Calculated properties

Cr1 Ga1 O8 V2 (space group #12) / DFT (PBEsol) / magnetic moment per atom: 0.25 μB/atom
Ba1 Ge1 Zn1 (space group #194) / DFT-LDA / wavenumber of the lowest-lying optical phonon at the Brillouin zone centre (negative if imaginary): 68.20 1/cm